## LiB6N4 (P-3)
r2SCAN meta-GGA results
volume: 10 Å³/atom

## CuAl2PN4 (I-42m), (101) surface
r2SCAN meta-GGA results
remark: may be polar
surface energy: 2.6 J/m2

## LaPaC2 (R-3m), (10-14) slab
r2SCAN+rVV10 results
work function: 2.8 eV

## PdPtAg (P-3m1), (0001) slab, slab: large
r2SCAN meta-GGA results
adsorption energy of O by r2SCAN: 2.29 eV
adsorption energy of OOH by r2SCAN: 4.01 eV
adsorption energy of O less that of OOH by r2SCAN: -1.72 eV

## SrLa2Al3O9 (P-3m1)
r2SCAN meta-GGA results
remark: the magnetic order is undecided
largest atomic moment: 0.12 μB
magnetisation: 0.07 T
size of the spin polarisation at Fermi level: 62 %
lead of parallel spins over the best other order: 1 meV per magnetic atom

## Ti3O3N2 (Amm2)
HSE06 hybrid DFT results
net magnetic moment: 0.0 μB/atom

## CoNi3Ge2Si2 (Pmn21)
r2SCAN meta-GGA results
formation energy: -0.3 eV/atom

## Ti7Ta2Sn2C6As2 (R-3m)
r2SCAN meta-GGA results
formation energy: -0.8 eV/atom